DFT results

1. MgO(100) (clean surface), surface Mg atom (bonded to 5 O, and to O of the adsorbate; 0.1 Å above the adsorbate-free surface's top heavy atom; one of 4 alike) beside intact adsorbed Si(OEt)4, coverage 0.71 per nm²: PBEsol ΔSCF on r2SCAN+rVV10 geometries (remark: its lab check passed, but had no case like this; its calibration, in a metal, may not carry over) Mg 2p3/2 core-level binding energy (CLBE, from the surface's pre-adsorption vacuum level, aligned to one measured peak) 53.61 eV